DFT results

Within HSE, interstitial hydrogen near the interface of SiO2 with Si0.75Ge0.25(110) pseudomorphically strained to Si (0.2 Å from interface 1 inside Si0.75Ge0.25, charge-dependent bonding: 1 Si at +1, 1 Si at -1) (remark: one site in one model; one charge is only metastable; its rebonding leaves an atom further out short of a bond; this method missed its lab check) is found to have a thermodynamic charge transition level ε(+1/0) referenced to the Si0.75Ge0.25 valence band maximum of 1.03 eV, a CTL (+1/0) depth below the Si0.75Ge0.25 CBM of -0.13 eV, a (+1/0) charge transition level above the a-SiO2 VBM of 4.84 eV and a depth of the (+1/0) defect level below the conduction band edge of amorphous SiO2 of 2.63 eV.

Within HSE, interstitial H near the interface of HfO2/SiO2 on Si0.75Ge0.25(001) strained to Si (0.1 Å into the Si0.75Ge0.25 from interface 1, the upper (001) face of Si0.75Ge0.25 against SiO2, bonded to 1 Ge + 1 Si at charge +1, bonded to 1 Si at charge -1) (remark: one site in one model; this method missed its lab check) is found to have a thermodynamic charge transition level ε(0/-1) referenced to the Si0.75Ge0.25 valence band maximum of 0.70 eV, a CTL (0/-1) depth below the Si0.75Ge0.25 CBM of 0.21 eV, a (0/-1) charge transition level above the a-SiO2 VBM of 4.92 eV, a depth of the (0/-1) defect level below the conduction band edge of amorphous SiO2 of 2.55 eV, a (0/-1) charge transition level above the a-HfO2 VBM of 4.16 eV and a depth of the (0/-1) defect level below the conduction band edge of amorphous HfO2 of 1.40 eV.

W on Si's site near the interface of pseudomorphic Si0.75Ge0.25 on Si(001) (2.0 Å into the Si from interface 1, at a site bonded to 4 Si) was studied in r²SCAN (remark: one site in one model), where its thermodynamic charge transition level ε(0/-1) referenced to the Si0.75Ge0.25 valence band maximum equals 0.51 eV.